First-principles data

According to PET-OMat-S (machine-learned potential), GaBN2 (R3m) (under an applied pressure of 5 GPa) has a cell volume per atom of 8.6 Å3/atom.